Computed values

According to r2SCAN, recoil-free γ-ray resonance absorption by antimony-121 in orthorhombic platinum gallium antimonide (Pt3Ga2Sb) (space group Cmcm) has a Sb isomer shift δ (vs. InSb) of 0.42 mm/s, an eQV_zz(Sb) of 1.41 mm/s, a V_zz at the Sb nucleus of -3.22 ×10²¹ V/m² and an asymmetry parameter of the electric field gradient at Sb of 0.95. According to r2SCAN, monoclinic rubidium strontium calcium fluoride (Rb2SrCaF6) (space group P21/c) has a Ca–F nearest-neighbor distance of 2.25 Å, a Sr–F nearest-neighbor distance of 2.39 Å and a Rb–F nearest-neighbor distance of 2.83 Å. At the r2SCAN level, orthorhombic intermetallic HfRu2Al10 (space group Cmcm) shows a Ru–Al nearest-neighbor distance of 2.53 Å, a closest Al–Al contact distance of 2.62 Å and a Hf–Al nearest-neighbor distance of 3.04 Å. According to r2SCAN+rVV10, triclinic C12H16N6O10 (space group P-1) has a H–O nearest-neighbor distance of 0.98 Å, a H–N nearest-neighbor distance of 1.04 Å, a C–H nearest-neighbor distance of 1.08 Å, a C–O nearest-neighbor distance of 1.22 Å, a closest N–N contact distance of 1.31 Å and a C–N nearest-neighbor distance of 1.33 Å. According to r2SCAN+rVV10, tetragonal CuAlGeTe4 (space group I-4) has an abs(C_Q) for Al of 0.841 MHz, a highest pure quadrupole resonance frequency of aluminum of 0.252 MHz, a V_zz at the Ge nucleus of 0.064 ×10²¹ V/m², an asymmetry parameter of the electric field gradient at Ge of 0.00, an abs(C_Q) for Ge of 0.302 MHz and a highest pure quadrupole resonance frequency of germanium of 0.050 MHz. According to r2SCAN+U, monoclinic potassium lanthanum cerium oxide (K3La2CeO6) (space group C2/m) has a mean net atomic charge of K from Bader analysis of 0.81 e, a mean net atomic charge of La from Bader analysis of 2.04 e, a mean net atomic charge of Ce from Bader analysis of 2.03 e and a mean net atomic charge of O from Bader analysis of -1.42 e. According to r2SCAN, SrPt6Au6 (space group Immm) has an ε″ (interband, 0.5 eV) of 103, an ε″ (interband, 0.75 eV) of 51, an ε″ (interband, 1 eV) of 31, an ε″ (interband, 1.25 eV) of 34, an ε″ (interband, 1.5 eV) of 24 and an ε″ (interband, 2 eV) of 16. According to r2SCAN, orthorhombic CaZnOSe (space group Pca21) has an E_above_hull of 116 meV per atom, an atomization energy per atom of 4.15 eV atom⁻¹ and a calculated density of 4.20 g cm⁻³.